DFT results

Compound & Case & Theory & Height of the oxygen atom over the uppermost atoms of the pristine surface [Å] & Nearest O–Ti separation [Å] & Bader effective charge of O [e] \\
\hline
interstitially dissolved O in the subsurface region of Ti$_{5}$Si$_{3}$(0001) terminated by Si and Ti & 2.1 oxygen atoms per nm², in the most stable of the sites lying up to 2.15 Å under the surface & rev-vdW-DF2 & -1.36 & 2.10 & -1.40 \\